{"compound": "V2MnIr2CuGa2", "space_group": "P-4m2", "method": "r2SCAN meta-GGA", "Cu 3d orbital occupancy per atom": 9.7, "occupied Cu 3d band centre relative to EF [eV]": -3.55, "Ga 4s orbital occupancy per atom": 1.2, "occupied Ga 4s band centre relative to EF [eV]": -8.22, "Ga 4p orbital occupancy per atom": 2.7, "occupied Ga 4p band centre relative to EF [eV]": -4.32}